DFT results

formula & space group & system & functional & transition-state scandium magnetic moment [μ_B] & V$_{rel}$ (saddle point) [Å^3] & d$_{min}$(Sc-Ti) at the TS [Å] & d$_{min}$(Sc-Al) at the TS [Å] \\
\hline
titanium aluminum nitride Ti$_2$AlN & P6$_3$/mmc, no. 194 & Sc diffusion via vacancies, on Al's site, paired with a vacancy of Al & r2SCAN & 0 & 8.7 & 2.80 & 2.94 \\